DFT results

Within GGA-PBEsol, Mn2CoAl3 (P4/mmm, no. 123) ((001) plane strained biaxially by +3%) is found to have a total energy per atom referenced to zero strain of 10.72 meV per atom and a direction-averaged in-plane stress σ_ip (positive for tension) of 2.569 GPa.

Within PBEsol+DMFT, Na3Mn2AsO6 (C2/m) is found to have a calculated band gap of 2.99 eV.

Within r²SCAN, Gd2Co2B3C (P1) (at 6 GPa) is found to have a net magnetic moment μ of 1.84 μ_B/atom.

Within TM, WMo2VO8 (P2/m, no. 10) is found to have a density of states within about 0.4 eV of the Fermi energy of 0.468 states/eV per atom.

HfNiAgAl (F-43m) (on the lattice of TiNiAgAl) was studied in r²SCAN, where its density of states within about 0.2 eV of the Fermi energy equals 0.376 states/eV per atom, its average Fermi velocity equals 3.193 10⁵ m/s and its largest atomic spin magnetic moment equals 0.000 μB.

Within DFT-LDA, La2Ni3MnGa4 (P-4m2, no. 115) is found to have a density of states within about 0.2 eV of the Fermi energy of 0.822 states/eV per atom, a spin polarization ratio near the Fermi energy of 2.38 % and a largest atomic spin magnetic moment of 2.705 μB.

Within GGA-PBEsol, Ti3Ni13 (P-6m2, no. 187) is found to have an atomic volume of 11.0 Å³ per atom.

Ta7Co (Im-3m, no. 229) was studied in r²SCAN, where its atomic volume equals 17.0 Å³ per atom.